K3CrO4 (potassium hypochromate) (Fmm2, no. 42) by r²SCAN+U and HSE06 -> electronic permittivity 2.73, ionic permittivity 5.72, refractive index 1.65, birefringence 0.024, reflectance below the gap 0.060, electronic polarisability 12.0 Å³ per formula unit
Ge2P2S6 (Pc, no. 7), electrons as charge carriers by r²SCAN + SOC -> Seebeck coefficient at 300 K (doping 1e+18 per cm³) -535 μV/K, Seebeck coefficient at 300 K (doping 1e+19 per cm³) -339 μV/K, Seebeck coefficient at 300 K (doping 1e+20 per cm³) -157 μV/K, Seebeck coefficient at 300 K (doping 1e+21 per cm³) -35 μV/K
hexagonal close-packed rhenium, at T = 300 K by r2SCAN -> frequency below which heat is carried (50%) 117 cm-1, frequency below which heat is carried (90%) 149 cm-1
Ca2AuAs (Fm-3m, no. 225) by r2SCAN (remark: without LO-TO splitting) -> top optical phonon 192 cm⁻¹
Sr4SbPO (I4mm, no. 107), at T = 300 K by r²SCAN+rVV10 -> cubic forces at classical thermal displacements percent of harmonic 17, four phonon percent of heat carrying phonons scattering 19, tunnelling percent of conductivity 8
4H-lead iodide (P63mc, no. 186) by r²SCAN+rVV10 and r²SCAN -> elastic constant (C11) 26.1 GPa, elastic constant (C12) 10.7 GPa, elastic constant (C13) 9.3 GPa, elastic constant (C33) 19.3 GPa, elastic constant (C44) 6.3 GPa
BaRh2Sn2 (I4/mmm) by PBEsol + SOC -> resistivity rise at 300 K 0.34 % per K, resistivity at 77 K 5.7 μΩ cm, resistivity of 8nm wire along best of three axes at 300 K 32 μΩ cm, current weighted mean free path at 300 K 10 nm, Drude lifetime at 300 K 16 fs, electronic thermal conductivity by Wiedemann Franz at 300 K 27 W/(m K)
bridgmanite (magnesium metasilicate) (Pnma, no. 62), hole carriers by HSE06 + SOC -> Seebeck coefficient at 600 K (doping 1e+18 per cm³) 827 μV/K, Seebeck coefficient at 600 K (doping 1e+19 per cm³) 629 μV/K, Seebeck coefficient at 600 K (doping 1e+20 per cm³) 432 μV/K, Seebeck coefficient at 600 K (doping 1e+21 per cm³) 241 μV/K